First-principles data

r2SCAN+rVV10 predicts that Sc2Au3P4 in P-1 has a calculated density of 7.13 g/cm^3, an energy above the lowest-energy combination of other phases of 106 meV per atom, a cohesion energy of 4.49 eV atom⁻¹ and a DOS at EF of 0.08 per eV per atom.

r2SCAN+U gives Lu3Cu2FeO7 in P3m1 an atomic volume of 13.6 Å^3/atom.